First-principles data

At the r²SCAN level, chalcopyrite MgSnAs2 (space group I-42d) (temperature: 300, doping: 20) shows an n-type power factor anisotropy at 300 K (best-axis peak over worst-axis value at the same doping) of 1.0, a Fermi surface complexity factor at 300 K for a hole concentration of 10²⁰ cm⁻³ of 2.1 and a peak σS² along the most favourable axis relative to σS² along the least favourable axis at equal p-type doping (300 K) of 1.1.